{"formula": "NiAs-type PtSn", "sg": "P63/mmc", "case": "pressure: 6 GPa", "xc": "PBEsol", "elastic constant C13 [GPa]": 121.8, "elastic constant C33 [GPa]": 354.1, "elastic constant C44 [GPa]": 78.28, "Poisson's ratio ν_H in the Hill approximation": 0.373, "longitudinal wave speed c_L in a polycrystal [km s⁻¹]": 4.253, "v_t (polycrystal) [km s⁻¹]": 1.912}
{"formula": "HfZrCN", "sg": "P3m1", "xc": "PBEsol", "elastic constant C13 [GPa]": 108.4, "elastic constant C33 [GPa]": 546.0, "elastic constant C44 [GPa]": 125.6, "Drude plasma energy ħω_p averaged over directions [eV]": 4.441, "intraband plasma energy for polarisation parallel to the basal plane [eV]": 3.720, "ħω_p,c [eV]": 5.612}
{"formula": "CoAl3", "sg": "P4/mmm", "xc": "LDA", "elastic constant C13 [GPa]": 67.24, "elastic constant C33 [GPa]": 161.2, "elastic constant C44 [GPa]": 4.08, "Poisson's ratio ν_H in the Hill approximation": 0.390}
{"formula": "AlBAs2", "sg": "P-4m2", "case": "(001) in-plane biaxial strain of -1%", "xc": "PBEsol", "elastic constant C13 [GPa]": 64.65, "elastic constant C33 [GPa]": 199.7, "elastic constant C44 [GPa]": 73.53, "strain energy E_s [meV atom⁻¹]": 2.029, "average in-plane stress (σ_xx + σ_yy)/2 (tensile > 0) [GPa]": -1.798, "Poisson's ratio ν_H in the Hill approximation": 0.243}